Calculated properties

At the HLE16 level, Cu₂GeS₂Te (Imm2, orthorhombic) (remark: doubtful) shows a mean electronic dielectric constant ε∞ of 8.646 and a mean long-wavelength refractive index of 2.941. At the r²SCAN level, Rb₂SnBrCl₅ (I4mm, tetragonal) shows a mean electronic dielectric constant ε∞ of 2.808 and a mean long-wavelength refractive index of 1.676. At the PBEsol level, AlGaTe5 (I-4) shows a mean electronic dielectric constant ε∞ of 15.51 and a mean long-wavelength refractive index of 3.938. At the LDA level, YSc3Al4N8 (Cm) (remark: doubtful) shows a mean electronic dielectric constant ε∞ of 8.162 and a mean long-wavelength refractive index of 2.857.